DFT results

- amorphous phase of Al2SiO5, reaction Al-O + HF → Al-F + H-O of one molecule with one Al-O bond, precursor complex for attack at the Al of one AlO4 unit, on a typical 1.75 Å bond whose leaving O is shared by 3 Al at 93° and 146° to it: r2SCAN+rVV10 (remark: a learned potential made the glass) Bader charge of the attacked Al 2.50 e, Bader charge of the leaving O -1.65 e, Bader charge of the molecule's F -0.83 e, Bader charge of the transferred H 0.74 e
- amorphous phase of Al2O3, reaction Al-O + H2S → Al-SH + H-O of one molecule with one Al-O bond, before reaction, with the molecule by one 1.77 Å bond chosen for a low TS, which joins the attacked Al (4 O neighbours) and the leaving O (3 Al neighbours, at 91° and 138° to the bond): r2SCAN+rVV10 (remark: a learned potential made the glass) Bader charge of the attacked Al 2.49 e, Bader charge of the leaving O -1.66 e, Bader charge of the molecule's S -0.08 e, Bader charge of the transferred H 0.02 e